First-principles data

Compound	Space group	Functional	Remark	Energy of mixing from CeHg and SrHg in the Pm-3m structure [meV/atom]
cubic SrCe3Hg4	Im-3m	DFT-LDA	doubtful: it includes the strain energy of another functional's geometry	15.64